Calculated properties

rev-vdW-DF2//r²SCAN+rVV10 run on clean (111) facet of Cu, inhibitor layer of pyrrole (bound by pyrrole → C4H4N* + ½ H2), 1.48 nm² cell (remark: r2SCAN+rVV10 missed its lab check on layers' densities and losses) finished: coverage-dependent reaction energy per added molecule (0 to 0.7 molecules per nm²) = -0.14 eV, coverage-dependent reaction energy per added molecule (0.7 to 1.3 molecules per nm²) = -0.13 eV, coverage-dependent reaction energy per added molecule (1.3 to 2 molecules per nm²) = -0.12 eV, coverage-dependent reaction energy per added molecule (2 to 2.7 molecules per nm²) = -0.03 eV, coverage-dependent reaction energy per added molecule (2.7 to 3.4 molecules per nm²) = -0.12 eV